Computed values

| compound | space group | case | functional | remark | result |
|---|---|---|---|---|---|
| siloxane-reconstructed bare α-quartz SiO2(0001) after addition of HF at 4.9 nm⁻² | - | recoil ejection of Si(OH)2 from the surface, single-trajectory MD, 19.47 eV recoil of the whole Si(OH)2 group along the outward surface normal, 2 Si-O bonds to the surface, Si 1.32 Å below the highest atom, 1.44 nm² cell, 0 K, departing fragment including ligands taken along by the kicked atoms and excluding any that broke off | r2SCAN molecular dynamics | - | restoring (binding) force on the ejecting fragment at 110.17 fs 0.68 eV/Å; restoring (binding) force on the ejecting fragment at 140.72 fs 2.29 eV/Å; restoring (binding) force on the ejecting fragment at 176.39 fs -3.84 eV/Å |
| hydroxylated monoclinic HfO2(-111), with 2.3 terminal OH and 2.3 bridging OH per nm² | - | surface Hf atom (bonded to 6 O, and to Cl of the adsorbate; 1.8 Å below the adsorbate-free surface's top heavy atom; one of 2 alike) beside intact adsorbed GaCl3, coverage 0.76 per nm² | PBEsol ΔSCF on r2SCAN+rVV10 geometries | its lab check passed, but had no case like this; its calibration, in a metal, may not carry over; less sure for a transition metal in a compound | BE(Hf 4f7/2) relative to E_vac of the surface prior to adsorption (single-line experimental calibration) 21.05 eV |
| a-In–Ga–Zn–O with cation ratio In:Ga:Zn = 1:3:6 | - | Ga atom (bonded to 5 O at 1.85 to 2.05 Å), sample 5, generated by quenching, no defect introduced | HSE06 on r2SCAN geometries | such values missed their lab check; a learned potential made the glass | ⁷¹Ga C_Q -10.8 MHz |
| amorphous InGaZnO4 surface model (OH coverage = 6.9 nm⁻²) | - | gain peak (mostly the O-H stretch of OH bonded to Ga and Si) in the infrared difference spectrum (after less before, reacting groups only, field normal to the surface, 20 cm-1 line width) of the step O-SiH2(NHtBu)* + H2O → O-SiH2(OH)* + tBuNH2 (earlier: SiH2(NHtBu)2 binds at O-H and loses NHtBu as tBuNH2), simulation cell of 1.2 nm² | r2SCAN+rVV10 | such values missed their lab check in r2SCAN+rVV10; one small patch, and a learned potential made the glass; the product may have lower forms | band position (harmonic approximation) 3686 cm^-1 |
| elementary step Ru(acac)2(CO)2* → Ru(acac)2(CO)* + CO* on Ru(0001) with 15.7 Zn nm⁻² preadsorbed | - | 1.59 nm² cell, acac: acetylacetonate | optB88-vdW//rev-vdW-DF2 | the same calculation in rev-vdW-DF2 missed its lab check on clean surfaces' barriers | E_TS − E_IS, with the adsorbed reactant as initial state 1.68 eV; apparent activation barrier, referenced to the gas-phase reactant 1.00 eV |
| amorphous In-Zn oxide (In:Zn = 1:5) | - | O atom (neighbours Zn at 1.96 Å (which has 4 O), Zn at 2.01 Å (5 O), Zn at 2.06 Å (5 O), In at 2.11 Å (4 O); 2.49 Å from the defect) at interstitial H (charge -1; as H on metal; nearest metals Zn at 1.7 Å, In at 1.9 Å, Zn at 2.7 Å, Zn at 2.8 Å and Zn at 3.0 Å) | r2SCAN | such values missed their lab check; a learned potential made the glass; usually not the lowest form at this charge; includes a lasting rearrangement of the glass | ¹⁷O C_Q 3.62 MHz; quadrupolar asymmetry 0.69 |
| SiO2/Si(001) (model 3) | - | Si dangling bond (backed by three Si, a centre of the Pb family) near the interface, 0.9 Å into the Si from interface 1, total charge 0, reaction: Si-H + HF → Si-F + H2 | RPBE + transition-state theory with a kT/h prefactor | one path at one site in one model; not checked against measurements | base-10 logarithm of the zero-point-corrected forward rate in s⁻¹ at 125 °C -3.2; base-10 logarithm of the zero-point-corrected forward rate in s⁻¹ at 400 °C 3.6 |
| a-Ga2O3 | - | O atom (bonded to 3 Ga; 3.89 Å from the defect) at an O vacancy holding two H (charge +2; as one H on metal and a hydroxyl; the missing O was bonded to 3 Ga; nearest metals Ga at 1.7 Å, Ga at 2.1 Å, Ga at 2.9 Å, Ga at 3.3 Å and Ga at 3.4 Å) | HSE06 on r2SCAN geometries | such values missed their lab check; a learned potential made the glass | ¹⁷O C_Q 5.63 MHz |
| SiO2-covered Si3N4 | - | N atom (bonded to 2 Si at 1.68 to 1.72 Å and 1 Al at 1.86 Å; bonded to the added Al; 2.9 Å into the amorphous Si3N4 from the interface) at a Si dangling bond (backed by three N) with Al in place of the Si (charge -1; spin moment 1 μB; 2.1 Å into the amorphous Si3N4 from the interface) in a stack | HSE06 ΔSCF | atoms' shifts narrowly missed their lab check; one small model of the interface; the mean of any spin-split line | N 1s core-level shift (CLS) referenced to the same atom in the defect-free cell -1.66 eV |
| hydrogenated amorphous silicon-carbon alloy (a-SiC:H) with 42 at.% H (model composition Si40C44H60) | - | reaction Si-H + HBr → Si-Br + H2 of one molecule with one Si-H bond, one site selected as typical, initial bond length 1.48 Å, attacked Si linked to 1 H and 3 C, leaving-group H to 1 Si | r2SCAN on r2SCAN+rVV10 geometries | the same calculation in r2SCAN+rVV10 missed its lab check on reaction energies; the glass is a bond-switching model | reaction energy (relative to the gas-phase molecule and pristine glass, by-product in the gas phase, negative if exothermic) -0.11 eV |
| Cl-on-Si substitution at the coincidence heterointerface of Pnma NiSi(010) and WC-prototype TaN(0001) with Ta termination | - | one solute per 1.42 nm² of interface, lattice-matched at 5:19 surface cells with a 7.4° twist, mismatch strain of 3.5% and -3% taken up by TaN | PBEsol | not checked against measurements; an idealized interface, with no sites tried inside the TaN | E_seg,min (from a substitutional site in bulk NiSi, negative if bound) -1.42 eV |
| layered hexagonal polymorph of Al0.67Sc0.33N (kept unbuckled) containing 8.33% hafnium in its cation sublattice and 8.33% carbon in its anion sublattice | - | stress-free, Al28Sc16Hf4C4N44 SQS supercell, one configuration | LDA | not checked against measurements | ΔE vs. wurtzite (B4) 34.0 meV per formula unit |
| amorphous Ga-Zn-O with Ga:Zn = 5:1 | - | O atom (bonded to 3 Ga and 1 Zn; to 2 Ga and 1 Zn without the defect; 2.32 Å from the defect) at an O vacancy holding one H (charge -1; as H on metal; the missing O was bonded to 3 Ga; nearest metals Ga at 1.8 Å, Ga at 1.8 Å, Ga at 2.5 Å, Ga at 3.4 Å and Ga at 3.7 Å) | LAK on r2SCAN geometries | such values missed their lab check; a learned potential made the glass; metals trap two of the electrons | ¹⁷O C_Q 1.81 MHz |
| clean (111) surface of rhodium | - | C atom (in CH3; bonded to 3 H, and to 3 Rh of the surface) of the adsorbed product of the step Pt(MeCp)Me3 → Pt(MeCp)Me2* + Me*, surface coverage 1.01 nm⁻² | PBEsol ΔSCF on r2SCAN+rVV10 geometries | its lab check passed, but had no case like this; the product may have lower forms | E_B(C 1s) (E_F = 0, calibrated to one experimental line) 284.05 eV |
| the aqueous oxidation of the Si-H bond of Si(SiH3)3-H (a cluster model of silicon) by H2O2 | - | 6 further explicit waters, etchant at 1 mol/L, one-step oxidation | r2SCAN-D4/SMD//B3LYP-D4 | this method missed its lab check | overall free-energy barrier ΔG‡ (25 °C, largest climb from the reactants or any earlier minimum) 103.3 kJ/mol; log10 of the pseudo-first-order Eyring rate constant per bond in s⁻¹ at 25 °C and 1 mol/L etchant -5.3 |
| Si0.5Ge0.5(100)-(2×1):H surface (one H on each dimer atom) with 19.6 O per nm² then adsorbed | - | cell area 1.23 nm² | HSE06//r2SCAN+rVV10 | a rebuilt layer, which a real surface needn't reach; one random arrangement of the alloy; r2SCAN+rVV10 missed its lab check on level shifts | ΔE_vac vs. the unmodified surface (referenced to the potential deep in the slab) 0.48 eV |
| diamond-cubic Ge | Fd-3m | interstitial Fe, neutral, 2 unpaired electrons, 1e20 defects/cm³ | r2SCAN + T-matrix and Boltzmann transport | this method missed its lab check; leaves out scattering by the defect's spin or reorientation; sensitive to a small gap between the defect's levels | lattice thermal conductivity κ_L at room temperature for a boundary mean free path of 20 nm 7.00 W/m-K; lattice thermal conductivity κ_L at room temperature for a boundary mean free path of 100 nm 13.7 W/m-K; lattice thermal conductivity κ_L at room temperature for a boundary mean free path of 1000 nm 23.8 W/m-K |
| RuCl2(CO)3* + H* → RuCl(CO)3* + HCl* step on the (110) surface of RuAl with mixed Al/Ru termination | - | - | r2SCAN+rVV10//rev-vdW-DF2 | the same calculation in rev-vdW-DF2 missed its lab check; the barrier may be too low, as DFT didn't follow the whole path; the saddle is mainly another motion than the bond's breaking; the slab's lower magnetic state isn't used | activation energy relative to the separately adsorbed reactants 1.78 eV |
| transition state of the gas-phase protolysis CrO2Cl2 + (CH3)3CNH2 → CrO2((CH3)3CNH)Cl + HCl | - | singlet pathway | ωB97X-D3(BJ) | - | magnitude of the imaginary wavenumber 426 cm^-1; Σq_Hirshfeld (atoms of reactant 1) -0.26 e |
| α-quartz GeO2 | P3121 | F on O's site next to a vacancy of Ge, charge 0, spin 1/2, about C1 symmetry, nucleus: F with 1 Ge at 1.71 Å, part of the defect, 2.91 Å from the atom with the most spin | r2SCAN on HSE06 geometries | - | Voronoi spin population of the atom 0.000 electrons |
| orthorhombic Hf0.5Zr0.5O2(100) film on an amorphous SiO2 substrate | - | Zr atom (bonded to 6 O at 2.04 to 2.43 Å and 1 Zr at 3.28 Å; 2.0 Å from the defect's centre; 4.2 Å into the orthorhombic Hf0.5Zr0.5O2 from the interface) at an O vacancy (charge -2; 5.9 Å into the orthorhombic Hf0.5Zr0.5O2 from the interface) in a stack | r2SCAN ΔSCF on HSE06 geometries | atoms' shifts narrowly missed their lab check; one small model of the interface; the alloy is an ordered stand-in | Zr 3d core-level shift from the average line within undefected orthorhombic-phase Hf0.5Zr0.5O2 -2.27 eV |
| cubic Y2O3 | Ia-3 | Ni incorporated on the Y sublattice, Y site, CN = 6 (O), d_avg = 2.28 Å, M = 1 μB (q = -2), 0 μB (q = -3), metastable at q = -3 | HISS | it has rearranged away from the named sites; a lower electronic state was found; one charge would lose its carrier to a band; the host also self-traps holes; such values missed their lab check | vertical emission energy for radiative capture of a hole by the defect in charge state -3 5.12 eV |
| C1 W2 | P-31m | Ga incorporated on the C sublattice, most favorable crystallographically distinct site, rich conditions limited only by the pure elements or spontaneous vacancies, no other intermetallics or compounds included | r2SCAN | not checked against measurements | Ga impurity formation energy in the W-rich limit, referenced to bulk Ga 4.60 eV; Ga impurity formation energy in the C-rich limit, referenced to bulk Ga 4.68 eV |
| amorphous In-Zn-O with In:Zn = 2:1 | - | O atom (neighbours Zn at 2.04 Å (which has 4 O), In at 2.07 Å (5 O), In at 2.11 Å (5 O), Zn at 2.15 Å (4 O); 3.03 Å from the defect) at interstitial H (charge -1; as H on metal; nearest metals Zn at 1.6 Å, Zn at 2.4 Å, In at 2.7 Å, In at 3.3 Å and In at 3.4 Å) | HSE06 ΔSCF on r2SCAN geometries | not checked against measurements; a learned potential made the glass; usually not the lowest form at this charge; without the cell's charged background, about 0.2 eV higher per unit of positive charge | ΔBE(O 1s) relative to the O mean in the defect-free film 0.42 eV |